{"compound": "amorphous SiO2 surface with an OH density of 4.1 nm⁻²", "system": "reaction O-H* + Ru(EtCp)2 → O-Ru(EtCp)* + EtCpH (Ru(EtCp)2 = bis(ethylcyclopentadienyl)ruthenium) at a full inhibitor layer of tris(dimethylamino)(methyl)silane (bound by SiMe(NMe2)3 + H* → SiC5H15N2* + C2H7N; 1.4 per nm²), less one molecule per cell,, surface cell area 1.45 nm², p = 10 Pa", "method": "transition-state theory on r2SCAN+rVV10", "remark": "not checked against measurements; one patch of a glass that a learned potential made; the slab has a lower form; with estimated vibrations", "log10 of the net rate per site in s⁻¹, ignoring competing reactions (250 °C)": -11.2, "log10 of the net rate per site in s⁻¹, ignoring competing reactions (350 °C)": -9.1}